{"formula": "Na2TlAlCl6", "sg": "P4/mmm", "xc": "PET-MAD-S 1.6 (machine-learned potential)", "ΔHf [eV atom⁻¹]": -1.40}